Calculated properties

With r2SCAN, we obtain for Ti₂V₄MoWC₄ in Cm, no. 8 a mean C-site bond distance (CN = 12) of 2.509 Å.